First-principles data

orthorhombic MgZnAl2GeTe3 (Pmc21, orthorhombic)
functional: hybrid DFT (HSE06)
volume: 28.9 Å3/atom

Zr4NiGe (I422), (112) surface, no spin
functional: DFT (PBEsol)
E_vac − E_F: 3.68 eV

cubic thallium(I) hexafluorosilicate (Tl2SiF6) (Fm-3m, cubic)
functional: DFT (r2SCAN)
formation enthalpy: -2.87 eV atom⁻¹

monoclinic Sr2HfTiO6 (P21/c, monoclinic)
functional: DFT (r2SCAN)
net magnetization: 0.00 μ_B/atom

B-type yttrium(III) oxide
functional: DFT (r2SCAN)
shear modulus G: 69 GPa
Young's modulus: 181 GPa
expt.: Y2O3 (cubic, Ia-3): shear modulus 65.5 GPa (polycrystal, 298 K, resonance), Young's modulus 173 GPa

(40-1)-oriented monoclinic ordered Ga0.75Al1.25O3 surface (Cm, monoclinic)
functional: DFT (r2SCAN)
specific surface energy: 1.16 J m-2

Mo3Si5B (Cmcm)
functional: DFT (r2SCAN)
formation enthalpy: -0.41 eV atom⁻¹

Co8Ir15Zn9 (P3m1)
functional: DFT (r2SCAN)
volume: 13.3 Å3/atom

CsHgCl3 (P32)
functional: r2SCAN+rVV10
theoretical density: 4.74 g cm⁻³
energy relative to competing phases: -10 meV/atom
cohesive energy of the solid: 2.59 eV atom⁻¹

monoclinic TaSbO4F2 (C2, monoclinic)
functional: DFT (r2SCAN)
net magnetization: 0.00 μ_B/atom

trigonal Sr6Mg2Sb2Te5 (P-3m1, trigonal)
functional: hybrid DFT (HSE06)
calculated bandgap energy: 1.83 eV

(0001)-oriented trigonal CuAlHf2N4 surface (P3m1, trigonal)
functional: DFT (r2SCAN)
specific surface energy: 1.87 J m-2

rhombohedral Li2CaHf2N4 (R-3m, rhombohedral)
functional: DFT (r2SCAN)
volume: 11.3 Å3/atom

orthorhombic Ti3WN5 (Cmmm, orthorhombic)
functional: DFT (r2SCAN)
formation enthalpy: -1.36 eV atom⁻¹

hexagonal NaMo3Se3 (P63/mmc, hexagonal)
functional: r2SCAN+rVV10
theoretical density: 5.79 g cm⁻³
energy relative to competing phases: 35 meV/atom
cohesive energy of the solid: 4.60 eV atom⁻¹
density of states at the Fermi energy: 0.06 per eV per atom

trigonal Sc6Ge5Se18 (P-3m1, trigonal)
functional: r2SCAN+rVV10
formation enthalpy: -1.05 eV atom⁻¹

(001)-oriented monoclinic BaZr4N6 surface (P2/m, monoclinic)
functional: DFT (r2SCAN)
remark: may be polar
specific surface energy: 1.79 J m-2

orthorhombic SiS2 (Ibam)
functional: r2SCAN+rVV10
formation enthalpy: -0.75 eV atom⁻¹
expt.: formation enthalpy -250.6 kJ/mol (298 K)

NiCu11Ge4 (P21/m), (010) surface
functional: DFT (r2SCAN)
remark: on (010), next to Ni
r²SCAN barrier height ΔE‡ for dissociating adsorbed H2: 0.12 eV
TS energy for H2 bond scission calculated with the r2SCAN meta-GGA: -0.09 eV

orthorhombic iridium(VI) oxide (IrO3) (Pnna, orthorhombic)
functional: DFT (r2SCAN)
calculated bandgap energy: 0.00 eV

(20-23)-oriented hexagonal VNi2Be surface (P63/mmc, hexagonal), NSP calculation
functional: DFT (PBEsol)
specific surface energy: 2.64 J m-2

orthorhombic ZnBeS2 (Pmc21, orthorhombic)
functional: hybrid DFT (HSE06)
formation enthalpy: -1.05 eV atom⁻¹

(0001)-oriented rhombohedral CdZnO(OH)F surface (R-3m, rhombohedral)
functional: HSE06, as a correction to r2SCAN+rVV10
ionisation potential at the HSE06 level: 9.08 eV
hybrid-functional (HSE06) electron affinity at the most stable facet: 6.00 eV

monoclinic Yb4ZrN4 (C2/m, monoclinic), anion: N
functional: DFT (r2SCAN)
energy change on hydrolysis to give NH3: -4.02 eV per H₂O

(001)-oriented orthorhombic BaCa2Ru2O7 surface (Cmc21, orthorhombic)
functional: DFT (r2SCAN)
specific surface energy: 1.12 J m-2

monoclinic BiAsO3 (P21/c, monoclinic), Ge atom occupying an As lattice site (Ge_As)
functional: derived from HSE06, and from the study of a defect (r2SCAN+rVV10, against HSE06's band edges, with one trapped carrier's self-interaction removed)
depth of the dopant acceptor level from the nearest band edge: 1.29 eV

CuMg2InW4O16 (C2)
functional: hybrid DFT (HSE06)
volume: 14.3 Å3/atom

BaSc2O (Pm)
functional: DFT (r2SCAN)
bulk modulus K: 30 GPa

cubic Zn3Al2Sn3As8 (I-43m, cubic)
functional: hybrid DFT (HSE06)
calculated minimum direct energy gap: 0.85 eV

tetragonal calcium hafnium oxide (CaHfO3) (P42mc, tetragonal), (001) surface plane
functional: DFT (r2SCAN)
specific surface energy: 1.46 J m-2

trigonal LiLu3Cu2S6 (P31m, trigonal)
functional: an optimally tuned hybrid (PBE-based, with a spin-orbit correction)
calculated difference between the minimum direct gap and the fundamental gap with the optimally tuned hybrid functional: 0.59 eV

(103)-oriented tetragonal ZnGa2GeAs4 surface (I-42m, tetragonal)
functional: r2SCAN+rVV10
specific surface energy: 0.94 J m-2